Ba2Ag5BiSe3S3 (Cm); optB86b-vdW (remark: doubtful: it includes the strain energy of another functional's geometry); alloy formation enthalpy from the C2/m parent compounds Ba$_{2}$Ag$_{5}$BiS$_{6}$ and Ba$_{2}$Ag$_{5}$BiSe$_{6}$ 7.471 meV per atom